DFT results

Task: estimate the transition-state theory on rev-vdW-DF2//r2SCAN+rVV10 result for the reaction Si-H* + HfCl4 → Si-HfCl3* + HCl on β-Si3N4(0001) with 6.0 Si-H/nm² and 6.0 NH/nm² (1.50 nm² cell, gas at 10 Pa) (remark: this method missed its lab check on sticking probabilities; with estimated vibrations).
Answer: log10 of the net rate per site in s⁻¹, ignoring competing reactions (150 °C) -21.4, log10 of the net rate per site in s⁻¹, ignoring competing reactions (250 °C) -17.5, log10 of the net rate per site in s⁻¹, ignoring competing reactions (350 °C) -14.9 and log10 of the net rate per site in s⁻¹, ignoring competing reactions (450 °C) -13.0